Within r²SCAN+rVV10, the 193Ir Mössbauer spectrum of RhIrBi$_{6}$ in No. 12 is found to have a QS(Ir) of -0.12 mm/s, a principal component of the electric field gradient at the iridium site of -0.76 ×10²¹ V/m² and an EFG asymmetry (Ir) of 0.62.

Within r²SCAN with HSE06 band edges, a scandium dopant on a magnesium site (ScMg) in calcite-type magnesium carbonate is found to have a trap depth E$_{c}$ − E$_{t}$ (2−/1−) of 0.19 eV.

Within r²SCAN with spin–orbit coupling, Mn2Ni9In in P4/mmm is found to have an orbital moment μ$_{L}$ of Mn for spins parallel to the c axis of 0.013 Bohr magnetons and a m$_{orb}$(Mn) for M ∥ a of 0.013 Bohr magnetons.

Within r²SCAN+rVV10, RbUS$_{2}$ in No. 166 is found to have a minimum U–S interatomic distance of 2.83 Å and a minimum Rb–S interatomic distance of 3.32 Å.

Within r2SCAN, the 197Au Mössbauer spectrum of Mg$_{2}$Pt$_{5}$Au in No. 55 is found to have a QS(Au) of -1.32 mm/s, a principal component of the electric field gradient at the gold site of -12.4 ×10²¹ V/m² and an EFG asymmetry (Au) of 0.08.

InRhIrO6 in P-31c was studied in r2SCAN, where its principal component of the electric field gradient at the iridium site equals 8.40 ×10²¹ V/m², its EFG asymmetry (Ir) equals 0.00, its absolute value of the nuclear quadrupole coupling constant of iridium equals 166 MHz and its position of the highest-frequency peak in the iridium NQR spectrum equals 82.8 MHz.

Within r²SCAN+rVV10, Cr(110) on AlPO4(10−12) (berlinite structure) (remark: this method failed a lab check: a work of adhesion's change between two substrates) is found to have an interfacial cleavage energy of 1.51 J m-2, an interfacial work of adhesion (bounded above by 2γ of the metal) of 1.51 J m-2 and a wetting angle of 124 deg.

The 193Ir Mössbauer spectrum of SrIrSb in Pnma was studied in r2SCAN, where its QS(Ir) equals 2.60 mm/s, its principal component of the electric field gradient at the iridium site equals 16.8 ×10²¹ V/m² and its EFG asymmetry (Ir) equals 0.19.

Co$_{2}$CrTe$_{6}$ in No. 146 was studied in r2SCAN, where its elastic stiffness C14 equals 2.3 GPa.

BaIrIn in No. 14 was studied in r2SCAN, where its absolute value of the nuclear quadrupole coupling constant of iridium equals 477 MHz and its position of the highest-frequency peak in the iridium NQR spectrum equals 253 MHz.

La$_{3}$MgIn in No. 63 was studied in r2SCAN, where its absolute value of the nuclear quadrupole coupling constant of indium equals 28.8 MHz and its position of the highest-frequency peak in the indium NQR spectrum equals 4.68 MHz.

Fe$_{2}$Pt$_{2}$Cu in No. 12 was studied in r2SCAN, where its principal component of the electric field gradient at the platinum site equals -5.86 ×10²¹ V/m² and its EFG asymmetry (Pt) equals 0.41.

Within r²SCAN with HSE06 band edges, Mn on Mg's site in MgNH in P6/m (site 6j at 0.07 0.43 0) is found to have a classical electron capture barrier for charge state +1 of 0.18 eV.

Within r²SCAN+rVV10, Li$_{2}$HgGa$_{2}$I$_{6}$ in No. 2 is found to have a principal component of the electric field gradient at the mercury site of -81.5 ×10²¹ V/m² and an EFG asymmetry (Hg) of 0.08.

The oxygen self-interstitial (O$_{i}$) in tetragonal barium titanate in No. 99 was studied in r²SCAN with HSE06 band edges (remark: By its imaginary polar vibration the perfect crystal would distort at 0 K, and these numbers are for the undistorted form), where its ZPL of the conduction-band-to-defect transition (initial charge state +1) equals 2.48 eV, its structural relaxation energy after a defect of charge +1 captures an electron equals 0.94 eV, its avg. phonon energy (e⁻ capture at q = +1) equals 89 meV, its photoluminescence peak energy for radiative recombination of a conduction-band electron with the defect in charge state +1 equals 1.54 eV and its emission bandwidth at 300 K for electron capture by a center of charge +1 equals 0.70 eV.

The 197Au Mössbauer spectrum of KAuSe$_{2}$ in No. 127 was studied in r²SCAN+rVV10, where its QS(Au) equals 2.39 mm/s, its principal component of the electric field gradient at the gold site equals 22.0 ×10²¹ V/m² and its EFG asymmetry (Au) equals 0.39.